Computed values

crystal & symmetry & case & functional & result & measured \\
\hline
Co$_4$MgB$_4$ & P4$_2$/nmc & - & r2SCAN meta-GGA & average Bader volume of Mg 5.2 Å³; average Bader volume of Co 10.6 Å³; average Bader volume of B 8.3 Å³ & - \\
GaPd$_6$Ta & P4/mmm & - & r2SCAN meta-GGA & density of states at the Fermi level with spin-orbit coupling 0.14 per eV per atom & - \\
Pt$_5$La$_2$B & I4mm & - & r2SCAN meta-GGA & electronic density of states at the Fermi level N(E$_F$) 0.23 per eV per atom & - \\
AuCoV$_4$C$_2$ & P$\bar{6}$m2 & - & r2SCAN meta-GGA & total magnetic moment per atom 0.0 μB per atom & - \\
Ni$_4$Hf$_2$ScGe$_2$Si$_2$ & Immm & - & r2SCAN meta-GGA & electronic density of states at the Fermi level N(E$_F$) 0.57 per eV per atom & - \\
Sc$_8$CO$_3$N$_3$ & R$\bar{3}$m & - & r2SCAN meta-GGA & electric field gradient V$_{zz}$ at C -0.09 ×10²¹ V/m²; EFG asymmetry (C) 0.00; electric field gradient V$_{zz}$ at O -0.94 ×10²¹ V/m²; EFG asymmetry (O) 0.96; magnitude of the O quadrupole coupling constant 0.584 MHz; highest O NQR frequency 0.155 MHz & - \\
C$_6$H$_{14}$I$_4$N$_2$O$_2$Zn & P$\bar{1}$ & - & r2SCAN+rVV10 & occupation n_2p per C atom 2.8; VBM-referenced center of mass of the occupied C 2p partial DOS -5.33 eV; occupation n_2p per O atom 5.0; VBM-referenced center of mass of the occupied O 2p partial DOS -5.25 eV; occupation n_5p per I atom 5.6; VBM-referenced center of mass of the occupied I 5p partial DOS -1.00 eV & - \\
12H-Ru$_2$Cr$_2$Ba$_6$Na$_2$O$_{17}$ & - & Ru-99 Mossbauer data & r2SCAN meta-GGA & ruthenium isomer shift referenced to metallic ruthenium 0.09 mm/s; quadrupole coupling eQV_zz at the Ru site -0.12 mm/s; electric field gradient V$_{zz}$ at Ru -1.55 ×10²¹ V/m²; EFG asymmetry (Ru) 0.12 & - \\
Hf$_4$CN$_2$ & C2/m & - & r2SCAN meta-GGA & stiffness coefficient c$_{11}$ 412 GPa; stiffness coefficient c$_{12}$ 93.0 GPa; stiffness coefficient c$_{13}$ 151 GPa; stiffness coefficient c$_{22}$ 446 GPa; stiffness coefficient c$_{23}$ 128 GPa; stiffness coefficient c$_{33}$ 383 GPa & - \\
Co$_2$CsF$_6$ & I4$_1$/amd & - & r2SCAN+U & formation energy from the elements -2.5 eV atom⁻¹ & - \\
(NH4)2FeCl5·H2O & Pnma & - & r2SCAN+U+rVV10 & formation energy relative to the convex hull 0.0 meV/atom; crystallographic density D$_x$ 2.10 g/cc & density 1.99 g/cm³ (298 K) \\
Cs2MgTiS4 & Fddd & - & r2SCAN+rVV10 & m*$_h$,a 1.4 m_0; effective hole mass parallel to b 1.9 m_0; hole effective mass along the c axis 28 m_0 & - \\
ThAs$_8$O$_{18}$ & C2/c & - & r2SCAN meta-GGA & mean atoms-in-molecules (AIM) charge on Th 2.97 e; mean atoms-in-molecules (AIM) charge on As 2.38 e; mean atoms-in-molecules (AIM) charge on O -1.22 e & - \\
Ga$_2$Ir$_2$NiFeTi$_2$ & P$\bar{4}$m2 & - & r2SCAN meta-GGA & Fe-site μ$_{spin}$ magnitude (incl. SOC) 1.92 μB; Ni-site μ$_{spin}$ magnitude (incl. SOC) 0.00 μB; spin contribution to the total magnetic moment with SOC 0.00 μB per formula unit & - \\
Ag$_2$Cs$_3$Br$_6$ & I4/mmm & - & r2SCAN+rVV10 & VLT (10 nm film) 91 %; energy width ΔE of the hyperbolic window 0.66 eV; interband ε$_2$ averaged over 800–2500 nm 0.73 & - \\
Pt$_2$ScSi$_2$ & C2/m & - & r2SCAN meta-GGA & interband part of Im ε(ω) at a photon energy of 0.5 eV 28; interband part of Im ε(ω) at a photon energy of 0.75 eV 30; interband part of Im ε(ω) at a photon energy of 1 eV 30; interband part of Im ε(ω) at a photon energy of 1.25 eV 26; interband part of Im ε(ω) at a photon energy of 1.5 eV 19; interband part of Im ε(ω) at a photon energy of 2 eV 15 & - \\
GaInPt$_6$Ba$_2$ & R$\bar{3}$m & - & r2SCAN meta-GGA & energy width ΔE of the hyperbolic window 0.00 eV; interband ε$_2$ averaged over 800–2500 nm 33 & - \\
Cs2LiZrBr6 & R-3m & - & r2SCAN+rVV10 & first-neighbor distance r(Zr–Br) 2.70 Å; first-neighbor distance r(Li–Br) 2.71 Å; first-neighbor distance r(Cs–Br) 3.83 Å & - \\
Cu$_2$BaSi$_2$ & Cmcm & - & r2SCAN meta-GGA & CIELAB lightness L* 75; a* value 3; CIELAB yellow-blue coordinate b* 4; CIELAB chroma C* 5 & - \\
CrLiCsTe$_3$ & P2$_1$/m & - & r2SCAN+rVV10 & average volume per atom 31 A^3/atom & - \\
Zn$_6$RuMg$_2$ & C2/m & - & r2SCAN meta-GGA & occupation n_4d per Ru atom 8.2; band center ε_4d − E$_F$ of occupied Ru states -1.91 eV; occupation n_3d per Zn atom 10; band center ε_3d − E$_F$ of occupied Zn states -7.72 eV & - \\
Pt$_2$Ca$_2$Sr & P4/mbm & - & r2SCAN meta-GGA & average volume per atom 26 A^3/atom & - \\
La4RuPt & C2/c & - & r2SCAN meta-GGA & La 5d PDOS at E$_F$ (states/eV/La atom) 0.76; La 4f PDOS at E$_F$ (states/eV/La atom) 0.080; Ru 4d PDOS at E$_F$ (states/eV/Ru atom) 0.23; Pt 5d PDOS at E$_F$ (states/eV/Pt atom) 0.10 & - \\
ZnLi$_{10}$P$_4$S$_{16}$ & P1 & - & r2SCAN meta-GGA & formation energy from the elements -1.0 eV atom⁻¹ & - \\